Calculated properties

[GGA-PBEsol] orthorhombic zirconium monogermanide (ZrGe) (space group Cmcm), (010) surface, 5.0-Å-thick slab: N(E) within ~0.2 eV of E_F = 0.484 states/eV per atom
[LDA] K2AlF6, film with its surfaces parallel to the (10-10) planes, ca. 10 Å thick, in the ordered crystal's own setting: N(E) within ~0.2 eV of E_F = 1.448 states/eV per atom
[r²SCAN] NiAuSn4 (space group P4/mmm), (101) surface, 14.9 Å film (remark: doubtful): N(E) within ~0.2 eV of E_F = 0.457 states/eV per atom
[HSE] (010) monoclinic AuAsTe surface (space group Cm), 10.0-Å-thick slab: N(E) within ~0.2 eV of E_F = 0.281 states/eV per atom